Simulation summary

Calculations on Sn₂PbCd₂S₅ in C2/m with LDA (VWN) (remark: doubtful: it includes the strain energy of another functional's geometry) yield a mixing energy relative to Pb₃Cd₂S₅ and Sn₃Cd₂S₅ in the C2/m structure of 1.057 meV atom⁻¹.